DFT results

At the PBEsol level, Ca₂AsI (P3m1) (+3.38% shear strain between [0001] and [1-100]) (remark: doubtful) shows an electron effective mass m* of 0.74 m₀.
At the r2SCAN level, V₂CoSn (Immm) shows a formation energy of -0.02 eV/atom.
According to r2SCAN, InAl₂B₂As₅ (R3m) has a volume per atom of 20.2 A^3/atom.
According to r²SCAN+SOC, Sc₃CoPt₂ (P4/mmm) (-1.5% biaxial strain in the (001) plane) has an electronic DOS in a window of about ±0.2 eV centered on the Fermi energy of 0.513 states/eV per atom and a maximum on-site orbital magnetic moment (absolute value) of 0.042 μB.
According to MEAM (force field), B20 PtAl (P2₁3) (-0.8% uniaxial strain along [001]) has a volume per atom of 14.5 A^3/atom.
According to rev-vdW-DF2, Sc2CI2 (P-3m1) has a formation energy of -1.17 eV/atom.
At the optB86b-vdW level, C₁₆H₈N₂ (P1̄) shows an electron effective mass m* of 2.24 m₀.
At the r2SCAN level, Ba₄TiRu₃O₁₂ (R3̄m) (at 2.5 GPa) shows a volume change of -1.736 %.
According to HSE06, NbAsO5 (P4/nmm) has a theoretical minimum direct energy gap of 5.402 eV.
At the optB88-vdW level, Hf2ZrNbS8 (P3m1) (+1.6% uniaxial strain along [1-100], other dimensions held) shows an electronic DOS in a window of about ±0.4 eV centered on the Fermi energy of 0.240 states/eV per atom.
According to PET-MAD-S 1.6 (machine-learned potential), SrPb₂SnTe₃S (Pm) has an incompressibility of 33 GPa.
At the r2SCAN level, ZrIr₃Ge₂Si₂ (Pm) shows a mass per unit volume of 10.69 g/cm^3, a nearest-neighbor distance averaged over all atoms of 2.445 Å, an a of 5.769 Å, a cell length b of 3.754 Å, a length of lattice vector c of 6.293 Å and a β angle of the conventional unit cell of 97.66 degrees.
At the rVV10 level, C₈H₄N₂ (P2₁/c) (at 1.5 GPa) shows a theoretical minimum direct energy gap of 2.869 eV.
At the r²SCAN+rVV10 level, Hf₃Ge₂ (P4/mbm) shows an electronic DOS in a window of about ±0.2 eV centered on the Fermi energy of 0.608 states/eV per atom.
According to PBEsol, YPd₂ (Fd3̄m) has a longitudinal acoustic velocity (polycrystalline average) of 4.718 km/s, an isotropic aggregate V_S of 2.334 km/s and a θ_D^el of 296.8 K.
According to HSE06, Ti₂V₃Fe (R3̄m) has an incompressibility of 195 GPa.